Computed values

We ran HSE06 hybrid DFT on titanium substituting for carbon (Ti_C) in 4H-silicon carbide (4H polytype, hexagonal C site, charge state +2, Ti relaxed off-center, resembling a vacancy-interstitial pair) (remark: from a small supercell, whose images affect the defect strongly) and found that its distance from Ti to C (the 2 nearest C among the neighbors of Ti and of its starting site) is 2.13 Å, its stretching force constant between Ti and C (the 2 nearest C among the neighbors of Ti and of its starting site) is 7.9 eV/Å², its distance from Ti to Si (the nearest Si among the neighbors of Ti and of its starting site) is 2.22 Å, its stretching force constant between Ti and Si (the nearest Si among the neighbors of Ti and of its starting site) is 16.4 eV/Å², its distance from Ti to Si (the 2nd to 3rd nearest Si among the neighbors of Ti and of its starting site) is 2.32 Å and its stretching force constant between Ti and Si (the 2nd to 3rd nearest Si among the neighbors of Ti and of its starting site) is 12.4 eV/Å².
We ran HSE06 hybrid DFT on a titanium interstitial defect (Ti_i) in diamond (carbon) (charge state q = 0) (remark: from a small supercell, whose images affect the defect strongly) and found that its distance from Ti to C (the 8th to 10th nearest C) is 2.04 Å and its stretching force constant between Ti and C (the 8th to 10th nearest C) is 16.2 eV/Å².